Simulation summary

At the r2SCAN+rVV10 level, W-site Cd in free-standing 2H-WSe$_2$ single layer (remark: a lower bound, as the guest's own compounds aren't counted; not checked against measurements) shows a formation energy when neutral (W-rich, with Cd from hcp Cd) of 4.47 eV and a formation energy when neutral (Se-rich, with Cd from hcp Cd) of 2.85 eV. According to HSE, Se-site Ni in free-standing 2H-MoSe$_2$ single layer (remark: a hybrid suits the metal reservoir poorly; not checked against measurements) has a formation energy when neutral (from fcc Ni and solid Se) of 3.09 eV. According to r2SCAN+rVV10, Se-site S in free-standing 1T-ZrSe$_2$ single layer (remark: a lower bound, as the guest's own compounds aren't counted; not checked against measurements) has a formation energy when neutral (Zr-rich, with S from α-S) of -2.60 eV and a formation energy when neutral (Se-rich, with S from α-S) of -0.36 eV. According to HSE, Te-site Se in free-standing 2H-MoTe$_2$ single layer (remark: not checked against measurements) has a formation energy when neutral (from solid Se and solid Te) of -0.59 eV. At the r2SCAN+rVV10 level, nickel atom replacing selenium in a free-standing InSe monolayer (remark: the same atoms are lower as another defect; a lower bound, as the guest's own compounds aren't counted; not checked against measurements) shows a formation energy when neutral (In-rich, with Ni from fcc Ni) of 2.54 eV and a formation energy when neutral (Se-rich, with Ni from fcc Ni) of 3.74 eV. According to rev-vdW-DF2, ruthenium ad-atom on a single freestanding sheet of 2H-phase WS$_2$ (remark: not checked against measurements) has a formation energy when neutral (from hcp Ru) of 4.28 eV. At the rev-vdW-DF2 level, O on B's site beside Cl on N's site in free-standing monolayer h-BN (remark: the same atoms are lower as another defect; depends on the cell's size; not checked against measurements) shows a formation energy when neutral (from O2 gas, Cl2 gas, α-B and N2 gas) of 6.92 eV. At the r2SCAN+rVV10 level, chlorine ad-atom on a single freestanding sheet of 2H-phase MoS$_2$ (remark: not checked against measurements) shows a formation energy when neutral (from Cl2 gas) of 0.46 eV. At the r2SCAN+rVV10 level, S-site F in free-standing 1T-PtS$_2$ single layer (remark: a lower bound, as the guest's own compounds aren't counted; not checked against measurements) shows a formation energy when neutral (Pt-rich, with F from F2 gas) of -1.35 eV and a formation energy when neutral (S-rich, with F from F2 gas) of -0.80 eV. According to HSE, O2 on S's site in free-standing monolayer 1T-SnS2 (remark: not checked against measurements) has a formation energy when neutral (from O2 gas and α-S) of -2.02 eV. According to HSE, As on S's site in free-standing monolayer 1T-HfS2 (remark: a lower bound, as the guest's own compounds aren't counted; not checked against measurements) has a formation energy when neutral (Hf-rich, with As from solid As) of 0.55 eV and a formation energy when neutral (S-rich, with As from solid As) of 3.21 eV. At the HSE level, tin atom replacing gallium in a free-standing GaTe monolayer (remark: a lower bound, as the guest's own compounds aren't counted; not checked against measurements) shows a formation energy when neutral (Ga-rich, with Sn from α-Sn) of 1.51 eV and a formation energy when neutral (Te-rich, with Sn from α-Sn) of 0.57 eV. At the HSE level, free-standing single layer of 1T-PtSe$_2$ with one adsorbed oxygen atom (remark: a hybrid suits the metal reservoir poorly; not checked against measurements) shows a formation energy when neutral (from O2 gas) of -0.28 eV.